Simulation summary

According to r²SCAN, amorphous W64B20N16 with one added Bi atom (relaxed from the largest voids, mean over sites) (remark: a learned potential made the glass) has a Bader charge of Bi at its equilibrium site of -0.01 e, a Bader volume of Bi at rest of 21.0 Å3, a m_Bi at the local minimum of 0 μB and a dNN of Bi at its relaxed site of 2.65 Å.
At the r²SCAN+rVV10 level, Bi single atom on a free-standing 1H-WS2 monolayer with a single O-for-S substitution in the top S layer (where it lands from above) shows a Bader charge on the Bi atom of 0.15 e, a site-projected moment of Bi (Hirshfeld scheme) of 2.62 μB, a total spin moment M_tot of 3 μB and a d_min(Bi–O) of 3.06 Å.